Calculated properties

According to PET-OMAD-S (machine-learned potential), rhombohedral Ti4BN3 [R-3m, no. 166] has a Voigt–Reuss–Hill shear modulus of 138.7 GPa, a polycrystalline Young's modulus (Hill) of 348.1 GPa, an elastic stiffness coefficient c11 of 407.1 GPa, an elastic stiffness coefficient c12 of 150.4 GPa, an elastic stiffness coefficient c13 of 162.2 GPa and an elastic stiffness coefficient c33 of 367.0 GPa.